First-principles data

Crystal; Space group; System; Functional; Remark; Result; experiment
In2Si2O7; C2/m; -1% uniaxial strain along [001]; SOGGA; -; minimum optical phonon frequency ω_min at the Γ point (imaginary modes negative) 106.6 cm⁻¹; -
Cs₂K₃ClI₄; Immm; -; HSE; -; theoretical energy band gap 4.77 eV; -
intermetallic Ru₄Ni₂Al₃Ga₃; I4/mmm; -; PET-OMat-S (machine-learned potential); -; heat of formation -0.49 eV/atom; -
scandium digermanide; Cmcm; uniaxially strained by +3.6% along [001]; MS1; -; density of states within about 0.2 eV of the Fermi energy 0.370 states/eV per atom; -
yttrium chromium fluoride (YCrF₆); R3̄; -4.5% (0001) biaxial strain; PBEsol+SOC; -; magnetic moment per atom 0.37 μB per atom; -
zirconium nickel silicide (ZrNi₂Si₂); I4/mmm; 5 GPa; GGA-PBEsol; -; relative volume variation -2.534 %; -
intermetallic CaYIrRh₃; R3m; [0001]–[11̄00] shear strain: +2.4%; HSEsol; -; theoretical energy band gap 0.00 eV; -
Ga₂Al₂P₃Sb; P3m1; -; PBEsol+D3; doubtful: it includes the strain energy of another functional's geometry; heat of formation -0.34 eV/atom; -
zircon-type ZrSiO₄; -; +3% (110) biaxial strain; LC-ωPBE; -; theoretical minimum direct band gap 12.41 eV; -
intermetallic HfPtPdZn; I4̄m2; -; DFT-LDA; -; "density of states within about 0.2 eV of the Fermi energy 0.360 states/eV per atom; average band velocity magnitude at EF 2.717 10⁵ m/s"; -
tin lead silicide (SnPb₅Si₂); Amm2; -; vdW-DF2; -; mean atomic volume 40.2 A^3/atom; -
thallium phosphide; I4/m; 1 GPa; r2SCAN-L; -; density of states within about 0.2 eV of the Fermi energy 0.328 states/eV per atom; -
intermetallic TiTaCoAl₅; P4/mmm; -; r²SCAN; not the ground state; heat of formation -0.27 eV/atom; -
potassium yttrium indium oxide (K₂YInO₄); P2/m; -; vdW-DF-cx; -; theoretical energy band gap 2.68 eV; -
copper nickel antimonide (CuNiSb); F4̄3m; -; MACE-MPA-0 (machine-learned potential); -; mean atomic volume 16.6 A^3/atom; -
magnesium orthogermanate; Cmc2₁; -; r²SCAN; -; "unit-cell parameter a 2.858 Å; cell parameter along the b axis 9.587 Å; c-axis length 9.577 Å; D_calc 4.689 g cm⁻³; ⟨dNN⟩ 1.925 Å; mean bond length at the Mg site for 4-fold coordination 2.069 Å"; Mg2GeO4 (olivine, Pnma): density 4.018 g/cm³ (298 K)
intermetallic NiLi; Pm3̄m; -; GGA-PBEsol; -; theoretical energy band gap 0.00 eV; -
GaSb₃As₄; P3̄m1; -; optB88-vdW; doubtful: it includes the strain energy of another functional's geometry; heat of formation 0.12 eV/atom; -
BaNi₂SbAs; I4mm; -; GGA-PBEsol; -; mean atomic volume 20.8 A^3/atom; -
intermetallic La₃In₂; Immm; -; BLYP; doubtful: it relaxed to a cell whose proportions differ from the given one's by over 8%; theoretical energy band gap 0.00 eV; -
indium antimonide; -; -; HISS; -; theoretical energy band gap 0.65 eV; band gap 0.17 eV (zincblende, 300 K)
CdZn4Se4Te; R3m; +1.6% biaxial strain in the (11-20) plane; HSE; -; theoretical energy band gap 0.47 eV; -
GeSi₅N₈; F4̄3m; 6 GPa; HSE; -; theoretical minimum direct band gap 4.996 eV; -
cadmium manganese sulfide (CdMnS₂); Pmm2; -; PBEsol+SOC; not the ground state; "highest spin magnetic moment among all atomic sites 4.344 μ_B; maximum absolute site-resolved orbital moment m_orb 0.003 μ_B"; -
Zn₂SSe; R3m; -; r²SCAN; -; E − E(P3m1) -3.17 meV per atom; -
HgInPSe; R3m; -; GW (G₀W₀@r2SCAN); -; theoretical energy band gap 0.51 eV; -
lithium cadmium aluminum selenide (LiCd₂AlSe₄); I4̄; 2 GPa; MS1; -; mean atomic volume 24.9 A^3/atom; -
TiAg2; P4/nmm; -; r²SCAN; -; room-temperature resistivity 16.8 μΩ-cm; -
intermetallic Rh₂CuAl₄; P4/mmm; -; GGA-PBEsol; -; heat of formation -0.65 eV/atom; -
gold aluminum telluride (AuAlTe₂); I4̄2d; -; SOGGA; -; "isotropic shear modulus μ (Hill approximation) 19.51 GPa; VRH Young's modulus 52.73 GPa; stiffness matrix element C11 76.12 GPa; stiffness matrix element C12 50.62 GPa; stiffness matrix element C13 51.25 GPa"; -
Si₃GeSn₂; P3m1; (0001) biaxial strain, ε∥ = -2.25%, ε⊥ = 0; HSE; -; "⟨dNN⟩ 2.444 Å; shortest Ge–neighbor distance in the first coordination shell 2.451 Å; first-shell Ge bond distance (max.) 2.630 Å"; -
γ'-MoC; P63/mmc; -; r²SCAN; -; mean atomic volume 10.4 A^3/atom; -